Computed values

diamond cubic Si (Fd-3m), platinum–tin complex (Pt_Si–Sn_Si), net spin 0 μB at charge +2 and 1 μB at charge +1 / DD-r2SCAN (remark: such values missed their lab check) / reorganisation energy λ for q = +2, starting at the q = +1 equilibrium geometry 0.11 eV / HR factor, q = +2, starting at the q = +1 geometry 8.3 / ħΩ (charge +2, +2/+1 configuration coordinate) 14 meV / reorganisation energy λ for q = +1, starting at the q = +2 equilibrium geometry 0.13 eV / HR factor, q = +1, starting at the q = +2 geometry 9.4 / ħΩ (charge +1, +2/+1 configuration coordinate) 14 meV
α-quartz SiO2 (P3221), Te on O's site, net spin 1 μB at charge +3 and 2 μB at charge +2 / r2SCAN (remark: it has rearranged away from the named sites; a lower electronic state was found; an unsure charge correction; one charge would lose its carrier to a band; from an extrapolated curve; such values missed their lab check) / reorganisation energy λ for q = +3, starting at the q = +2 equilibrium geometry 1.51 eV / HR factor, q = +3, starting at the q = +2 geometry 58
monoclinic HfO2 (P21/c), interstitial C, net spin 1 μB at charge +3 and 0 μB at charge +2, in a metastable form at charge +3 / r2SCAN (remark: one charge is never the lowest (negative U); from an extrapolated curve; such values missed their lab check) / reorganisation energy λ for q = +3, starting at the q = +2 equilibrium geometry 0.99 eV / HR factor, q = +3, starting at the q = +2 geometry 27
beta-Si3N4, hydrogen interstitial, net spin 0 μB at charge +1 and 1 μB at charge 0, in a metastable form at charge +1 / HSE06 (remark: a lower electronic state was found; one charge is never the lowest (negative U); from an extrapolated curve; such values missed their lab check) / reorganisation energy λ for q = 0, starting at the q = +1 equilibrium geometry 2.77 eV
InGaZnO4 (P2/m), fluorine interstitial, with its cations ordered, net spin 1 μB at charge 0 and 0 μB at charge -1 / HISS (remark: such values missed their lab check) / reorganisation energy λ for q = -1, starting at the q = 0 equilibrium geometry 2.05 eV
wurtzite GaN (P63mc), Sc on Ga's site next to a vacancy of N, net spin 0 μB at charge +1 and 1 μB at charge 0 / DD-r2SCAN (remark: such values missed their lab check) / reorganisation energy λ for q = +1, starting at the q = 0 equilibrium geometry 0.67 eV / HR factor, q = +1, starting at the q = 0 geometry 20 / ħΩ (charge +1, +1/0 configuration coordinate) 28 meV / reorganisation energy λ for q = 0, starting at the q = +1 equilibrium geometry 0.66 eV / HR factor, q = 0, starting at the q = +1 geometry 19 / ħΩ (charge 0, +1/0 configuration coordinate) 29 meV
4H-SiC, iron interstitial, net spin 0 μB at charge +2 and 1 μB at charge +1, in a metastable form at charge +1 / HSE06 (remark: a lower electronic state was found; such values missed their lab check) / reorganisation energy λ for q = +2, starting at the q = +1 equilibrium geometry 0.42 eV / HR factor, q = +2, starting at the q = +1 geometry 5.9 / ħΩ (charge +2, +2/+1 configuration coordinate) 64 meV / reorganisation energy λ for q = +1, starting at the q = +2 equilibrium geometry 0.40 eV / HR factor, q = +1, starting at the q = +2 geometry 5.8 / ħΩ (charge +1, +2/+1 configuration coordinate) 62 meV